Formula	Space group	Method	Phonon-limited resistivity at 300 K [μΩ cm]
NbSeTa	P4/nmm	r2SCAN meta-GGA	88.4
NNbZr	P4/nmm	r2SCAN meta-GGA	24.4
Al₅Hf₂Li	Pbam	r2SCAN meta-GGA	9.6
C₄GaV₈	P6₃/mmc	DFT (PBEsol)	34.6
V2InC	P63/mmc	r2SCAN meta-GGA	26.5
Pd₅SiTi	P4/mmm	DFT (PBEsol)	24.9
Sc5PS4	Immm	r2SCAN meta-GGA	25.8
CHf₃N₂	Immm	r2SCAN meta-GGA	12.5